LDA gives calcium tin telluride (Ca3SnTe4) (space group Pm-3m) a formation energy per atom of -1.39 eV per atom.

PBE predicts that a neutral missing Nb atom (V_Nb) in Ta2NbCN2 (space group P1) (supercell size: 36 atoms, reference: pure elements) has a formation enthalpy of 6.16 eV.

PBE predicts that an ordered CaSn0.5Ge0.5(010) slab (space group Amm2) (thickness t = 4.7 Å) has a work function of 2.93 eV.

optB88-vdW predicts that the (10-10) surface of wurtzite GaN (space group P63mc) (8.4 Å film) has a calculated band gap of 1.48 eV. Measurements on bulk GaN (2H, P63mc) find a band gap of 3.39 eV (300 K).